DFT results

With PBE0-D3(BJ) on r²SCAN+rVV10 geometries, we obtain for one CO molecule in a-SiCN:H with 39 at.% H (modeled as Si36N22C28H54) (remark: not checked against measurements; the glass is a bond-switching model; for the intact gas, which may also react with the glass; in some cells the gas only turns or shifts at the saddle) a median percolation barrier for permeation through 5 glass cells, each measured from the free gas of 0.31 eV and a migration barrier from the lowest-energy site to the highest saddle point on the most favorable path through the glass, median across 5 simulation cells of 0.50 eV.
Calculations on an O atom (bonded to 1 In and 3 Zn; 3.35 Å from the defect) at interstitial H (charge +1; as a hydroxyl; nearest metals Zn at 2.3 Å, Zn at 2.4 Å, Zn at 2.5 Å, In at 2.5 Å and In at 2.7 Å) in amorphous form of InGaZnO4 with r2SCAN (remark: not checked against measurements; a learned potential made the glass; without the cell's charged background, about 0.2 eV higher per unit of positive charge; with the core hole its sign may differ) yield an initial-state oxygen 1s core-electron binding energy minus its mean value in the film without defects of 0.17 eV and an initial-state chemical shift of the O 1s XPS binding energy from the same atom's defect-free value of 0.13 eV.
With rev-vdW-DF2, we obtain for CH3NH2* → CH3* + NH2* on the Si-terminated (10-11) surface of hexagonal MoSi2 (remark: this method missed its lab check) an activation barrier relative to the adsorbed reactant of 2.11 eV and a transition-state energy relative to the gas-phase reactant of 0.82 eV.
With r2SCAN, we obtain for an O atom (bonded to 3 In; 2.82 Å from the defect) at an O vacancy holding one H (charge +1; as H on metal; the missing O was bonded to 3 In and 1 Ga; nearest metals In at 2.1 Å, Ga at 2.2 Å, In at 2.3 Å, In at 2.7 Å and Zn at 3.0 Å) in amorphous InGaZnO_x (In/Ga/Zn molar ratio 4/1/1) (remark: such values missed their lab check; a learned potential made the glass; the sign means little, as η is near 1) an oxygen-17 quadrupolar coupling C_Q of -3.24 MHz and a η (EFG) of 0.98.
With HSE06, we obtain for HgNa (Cmcm) (structure optimized with r2SCAN, axes chosen so that b > a > c) a G/A (ballistic) across (111) of 0.466 ×10¹⁵ S/m².
With B3LYP-D4/C-PCM with 12 explicit outer waters, we obtain for aqueous-phase [As(H3SiO4)(OH)2] (trigonal pyramidal, singlet, ligand bound by 1 O, protonated at O ×3; ligand, in any protonation state: silicate) an As–O(ligand) distance (mean) of 1.805 Å, an average As–OH bond length of 1.809 Å, a number of H-bonds donated to outer-shell waters of 5 and a number of H-bonds accepted by the solute from the outer waters of 4.
Calculations on the reaction Hf(OtBu)4 → C16H35HfO4* + H* (by C-H scission; Hf(OtBu)4 = tetrakis(tert-butoxo)hafnium) at a full inhibitor layer of (dimethylamino)trimethylsilane (bound by SiMe3(NMe2) → SiC5H14N* + ½ H2; 2.0 per nm²) on pristine W(110) (supercell area 1.48 nm², p_gas = 10 Pa) with transition-state theory on r²SCAN+rVV10 (remark: not checked against measurements; assumes that the H is carried off; with estimated vibrations) yield a lg(r_net / s⁻¹) per site, competing pathways excluded, T = 150 °C of -16.5, a lg(r_net / s⁻¹) per site, competing pathways excluded, T = 250 °C of -14.8 and a lg(r_net / s⁻¹) per site, competing pathways excluded, T = 350 °C of -13.6.
Calculations on a Mn interstitial (Mn(i)) in 4H-SiC (P6_3mc) with r2SCAN (remark: a lower state may be missing) yield an on-site magnetic moment of Mn in the -1 charge state, integrated over the PAW sphere of 1.37 μB.
Calculations on an Al atom (bonded to 5 O at 1.82 to 1.87 Å; 4.0 Å into the amorphous Al2O3 from the interface) in a stack of Al2O3 on cation-terminated In0.5Ga0.5As(001) with PBEsol ΔSCF on HSE06 geometries (remark: atoms' shifts narrowly missed their lab check; one small model of the interface; the alloy is an ordered stand-in; the frozen core made Al's shifts 12% off in test molecules) yield an Al 2p binding energy shift relative to the average inside the amorphous Al2O3 of -0.22 eV, an initial-state Al 2p core-level shift with respect to the average line position inside the a-Al2O3 of -0.22 eV and an Al 2p binding-energy shift due to final-state effects (reference: average line inside the amorphous Al2O3 film) of 0.00 eV.
Calculations on a Ga atom (neighbours O at 1.85, 1.86 and 1.87 Å; H at 1.67 Å; nearest metal Zn at 3.08 Å; 1.67 Å from the defect) at an O vacancy holding one H (charge -1; as H on metal; the missing O was bonded to 2 Ga and 1 Zn; nearest metals Zn at 1.7 Å, Ga at 1.8 Å, Ga at 2.6 Å, Zn at 2.9 Å and In at 3.2 Å) in amorphous InGaZnO_x (In/Ga/Zn molar ratio 2/1/2) with LAK ΔSCF on r²SCAN geometries (remark: not checked against measurements; a learned potential made the glass; it may ionize in a larger cell; metals trap two of the electrons, and in HSE06 such forms are almost never as stable as charge +1; includes a lasting rearrangement of the glass; without the cell's charged background, about 0.2 eV higher per unit of positive charge) yield a Ga 2p XPS binding energy shift vs. the mean over Ga atoms in the defect-free film of 0.19 eV.
Calculations on TaH2* → TaH* + H* on the N-terminated ε-TaN(10-11) surface with harmonic transition-state theory on optB88-vdW//rev-vdW-DF2 (remark: the same calculation in rev-vdW-DF2 missed its lab check on barriers; no saddle, as the path falls straight to the products) yield a log₁₀ of the forward rate constant kf (s⁻¹) at 200 °C of 8.2, a log₁₀ of the forward rate constant kf (s⁻¹) at 300 °C of 9.0, a log₁₀ of the forward rate constant kf (s⁻¹) at 400 °C of 9.6 and a log10 of the reverse rate constant in s⁻¹ at 300 °C, per site at unit coverages of 9.1.
Calculations on N-doped amorphous In-Ga-O (one N_O, In:Ga = 2:1) (O site, originally CN = 4 with r(O–In) = 2.08, 2.14, 2.15, 2.40 Å) with r2SCAN (remark: a learned potential made the glass; not checked against measurements, and a related check on crystals missed; one site in one model) yield an O vacancy filling energy relative to ½N2 (q = 0 empty, q = -1 filled, EF at the CBM, negative if exothermic) of 0.91 eV and an O vacancy filling energy relative to ½N2 (q = +2 empty, q = -1 filled, EF at the CBM, negative if exothermic) of 1.60 eV.
With rev-vdW-DF2//r²SCAN+rVV10, we obtain for the ligand transfer F* + Si(CH3)4 → CH3* + SiF(CH3)3, which hands CH3 to a top Al atom (originally bonded to 6 F) on α-AlF3(01-12), six-coordinated site (lateral cell area of 1.92 nm²) (remark: r2SCAN+rVV10 missed its lab check on barriers; a lower path may exist) a reaction barrier with respect to the adsorbed reactant of 2.23 eV, a TS energy relative to separated reactants of 1.49 eV and a reverse activation barrier relative to the adsorbed products of 1.11 eV.
With DD-RSH-CAM, we obtain for Ga on the Zr site (GaZr) in monoclinic ZrO2 (remark: this method missed its lab check) a highest thermodynamically stable charge state of 1 e.
With r²SCAN+rVV10, we obtain for one CH4 molecule in Si32C16O48H32 supercell representing OSG (SiCOH) with one CH2 bridge per three oxygen bridges (most stable location in one simulation box, center-to-nearest-atom distance in undisturbed glass: 2.9 Å, shortest H···H contact: 2.57 Å) (remark: not checked against measurements; the glass is a bond-switching model) an incorporation energy E_inc (free-gas reference, negative means bound) of -0.31 eV and a ZPE correction to the solution energy of 0.03 eV.
Calculations on C on O's site next to C on Si's site in α-quartz SiO2 (P3221) (charge +1, spin 1/2, about C1 symmetry) with r²SCAN on HSE06 geometries yield a total spin population on the C atoms of 0.69 electrons, a total spin population on the O atoms of 0.30 electrons and a total spin population on the Si atoms of 0.01 electrons.